Simulation summary

Q: What does DD-r2SCAN give for N on the O site in ferroelectric orthorhombic hafnium oxide (on the O site with 4 Hf neighbours at a mean 2.18 Å, net spin 1 μB at charge 0 and 0 μB at charge -1, in a metastable form at charge 0) (remark: such values missed their lab check)?
A: The 0 K emission peak width (FWHM) for capture of a CBM electron by the 0 charge state is 0.54 eV and the PL FWHM (0 K, hole capture, initial charge -1) is 0.49 eV.